Calculated properties

Task: estimate the HSE06 (partly with r2SCAN force constants) + T-matrix and Boltzmann transport result for Er substituting for In in indium gallium zinc oxide (R3m) (ordered model, neutral, 1e20 defects/cm³) (remark: the same calculation in r2SCAN missed its lab check; the real, disordered material conducts heat much less well).
Answer: mean phonon-defect scattering rate from the force-constant change alone (0.5 THz) 0.0013 ns⁻¹, mean phonon-defect scattering rate from the force-constant change alone (1 THz) 0.019 ns⁻¹, mean phonon-defect scattering rate from the force-constant change alone (1.5 THz) 0.092 ns⁻¹, mean phonon-defect scattering rate from the force-constant change alone (2 THz) 5.4 ns⁻¹, mean phonon-defect scattering rate from the force-constant change alone (3 THz) 15 ns⁻¹ and mean phonon-defect scattering rate from the force-constant change alone (4 THz) 11 ns⁻¹

Q: What does PBEsol (partly with r2SCAN force constants) + T-matrix and Boltzmann transport give for substitutional Sn (Sn(Ge)) in Ge (germanium) (neutral, 1e20 defects/cm³) (remark: the same calculation in r2SCAN missed its lab check; the host's gap nearly or wholly closes in this functional)?
A: The lattice thermal conductivity at 300 K (free paths limited by boundaries to 20 nm) is 6.51 W/(m K), the lattice thermal conductivity at 300 K (free paths limited by boundaries to 100 nm) is 13.0 W/(m K) and the lattice thermal conductivity at 300 K (free paths limited by boundaries to 1000 nm) is 23.2 W/(m K).

Q: What does r2SCAN meta-GGA give for an O atom (bonded to 1 In and 2 Ga; 3.55 Å from the defect) at interstitial H (charge -1; as H on metal; nearest metals In at 1.8 Å, Ga at 1.8 Å, Zn at 2.8 Å, Ga at 3.0 Å and In at 3.1 Å) in amorphous mixed oxide of indium, gallium and zinc in the atomic proportions 2:3:1 (remark: not checked against measurements; a learned potential made the glass; usually not the lowest form at this charge; without the cell's charged background, about 0.2 eV higher per unit of positive charge; with the core hole its sign may differ)?
A: The initial-state O 1s binding-energy shift (relative to its element's mean in the defect-free film) is 0.19 eV and the initial-state O 1s binding-energy shift (relative to the same atom without the defect) is 0.02 eV.

Q: What does harmonic transition-state theory on optB88-vdW//rev-vdW-DF2 give for the reaction Ti(CH3CH(CH3)O)4* → Ti(CH3CH(CH3)O)3* + CH3CH(CH3)O* on Al-terminated γ-TiAl(110) (remark: the same calculation in rev-vdW-DF2 missed its lab check on barriers)?
A: The log10 of the forward rate constant in s⁻¹ (200 °C) is 4.9, the log10 of the forward rate constant in s⁻¹ (300 °C) is 6.4, the log10 of the forward rate constant in s⁻¹ (400 °C) is 7.5, the log10 of the backward rate constant in s⁻¹ (300 °C, per site at unit coverages) is 6.1 and the log10 of the reaction probability per collision from the gas (300 °C) is 0.0.

Task: estimate the RPBE at r2SCAN's lattice result for the Sn–C complex (Sn(Si)–C(Si)) in alpha-quartz silica (charge 0, C1 symmetry, local vibrational mode: the 2nd highest of 5, in a phonon gap) (remark: its lab check passed, but had no case like this; the structure may be metastable in r2SCAN).
Answer: harmonic wavenumber 960 cm-1

Task: estimate the GGA-PBEsol result for wurtzite GaN with B on 8.33% of the cation sites ((0001) film at -3% biaxial strain, one quasi-random Ga44B4N48 cell, single domain) (remark: not checked against measurements).
Answer: piezoelectric constant e31 -0.71 C/m², piezoelectric constant e15 -0.44 C/m² and piezoelectric constant e31,f of a clamped film -0.75 C/m²

Q: What does B3LYP-D4/C-PCM give for the third transition state in the aqueous cleavage of the Si-Si bond of Si(OH)F2-SiH3 (a cluster model of silicon) by F⁻ (3 further explicit waters, etchant at 1 mol/L, associative path; at this point: 2 H transfers)?
A: The Si-Si distance (bond to the leaving group) is 4.283 Å and the magnitude of the imaginary frequency is 237 cm-1.

Task: estimate the r2SCAN+rVV10 result for C2/m β-Ga2O3 as a free-standing (100) film of 6 cation layers (indexed on a 12.2 × 3.0 × 5.8 Å cell, 2×1 cell, with 1 × (3 O replaced by 2 N) on each face per 35 Å² cell) (remark: not checked against measurements).
Answer: mean bond length in cation layer 1 (counted from the surface, mean of both faces) 1.886 Å, mean bond length in cation layer 2 (counted from the surface, mean of both faces) 1.930 Å and mean bond length in cation layer 3 (counted from the surface, mean of both faces) 1.930 Å

Q: What does rev-vdW-DF2//r2SCAN+rVV10 give for the reaction HfCl4 → HfCl3* + Cl* at a full inhibitor layer of 2,2,6,6-tetramethyl-3,5-heptanedione (enol) (bound by Hthd → C11H19O2* + ½ H2; 1.9 per nm²) on clean ruthenium (0001) surface (1.57 nm² cell) (remark: not checked against measurements; other bonds change too; the inhibitors move aside, over an unknown barrier)?
A: The reaction energy (from the separated reactants to the adsorbed products) is -2.78 eV.

Task: estimate the HSE06 on r2SCAN geometries result for an O atom (bonded to 1 In and 3 Zn at 1.99 to 2.18 Å) in amorphous In-Ga-Zn oxide (In:Ga:Zn = 1:1:4) (defect-free, quenched sample 4) (remark: such values missed their lab check; a learned potential made the glass).
Answer: quadrupole coupling C_Q of ¹⁷O -2.22 MHz

Q: What does ωB97X-D3(BJ) give for the transition state of the gas-phase protolysis Ni(CH2CHCH2)Cp + HCl → NiCpCl + CH3CHCH2 (singlet path)?
A: The H-C distance (forming bond) is 1.30 Å and the H-C Mayer bond order (forming bond) is 0.53.

Q: What does ωB97M-V//ωB97X-D3(BJ) give for the gas-phase dissociation Si(CH2tBu)Cl3⁺ → SiCl3⁺ + CH2tBu (remark: not checked against measurements)?
A: The dissociation energy at 0 K is 1.89 eV.

Task: estimate the harmonic transition-state theory on optB88-vdW//rev-vdW-DF2 result for the loss of one H atom from adsorbed HCO to the Mo(110) surface, leaving CO* and H* (remark: the same calculation in rev-vdW-DF2 missed its lab check on barriers).
Answer: log10 of the forward rate constant in s⁻¹ (200 °C) 7.2, log10 of the forward rate constant in s⁻¹ (300 °C) 8.3, log10 of the forward rate constant in s⁻¹ (400 °C) 9.2 and log10 of the backward rate constant in s⁻¹ (300 °C, per site at unit coverages) 5.7

Q: What does vdW-DF2 give for RuCpEt(CO)2 adsorbed on TiN(111), with a full layer of NH in the places of the next N (coverage 1.08 per nm², intact) (remark: not checked against measurements; an idealized termination)?
A: The adsorption energy (negative if bound) is -0.63 eV.

Task: estimate the PBE0-D3(BJ)/SMD//B3LYP-D4 with no outer waters result for the aqueous half-reaction [Ni(OH)2(H2O)4]⁺ + H⁺ + e⁻ ⇌ [Ni(OH)(H2O)5]⁺ (remark: the same calculation in ωB97M-V/SMD missed its lab check; the method's mean absolute error on like measurements is 0.38 V).
Answer: standard reduction potential vs SHE 2.29 V

Task: estimate the ωB97X-D3(BJ) result for gaseous Al(CF3)3⁻ (doublet, anion of: tris(trifluoromethyl)aluminium).
Answer: zero-point energy 1.090 eV